{"compound": "Ti5Si4", "space_group": "P41212", "system": "Sb substituting for Si (site 2 of 2), 1 in 16", "method": "r2SCAN meta-GGA", "lattice constant a [Å]": 6.727, "lattice constant c [Å]": 12.22, "mean distance from the doped site to its 9 nearest neighbours [Å]": 2.754, "change in volume per atom [%]": 1.746}
{"compound": "MgHfPd₂", "space_group": "Cmmm, No. 65", "method": "GGA-PBEsol", "lattice constant a [Å]": 4.595, "lattice constant b [Å]": 4.600, "lattice constant c [Å]": 6.480, "density [g/cm³]": 10.08, "mean distance to the nearest neighbour [Å]": 2.795, "mean distance from Hf to its 8 nearest neighbours [Å]": 2.780}
{"compound": "PNO", "space_group": "P3₂, No. 145", "system": "C substituting for N, 11.1% C", "method": "HSE06 hybrid DFT", "lattice constant a [Å]": 4.778, "lattice constant c [Å]": 5.245, "mean distance from the doped site to its 2 nearest neighbours [Å]": 1.675, "change in volume per atom [%]": 1.296}
{"compound": "MnNiZn₆", "space_group": "P4/mmm, No. 123", "system": "Cu substituting for Ni, 1 in 4", "method": "r2SCAN meta-GGA", "lattice constant a [Å]": 5.329, "lattice constant c [Å]": 3.735, "mean distance from the doped site to its 12 nearest neighbours [Å]": 2.659, "change in volume per atom [%]": 0.661}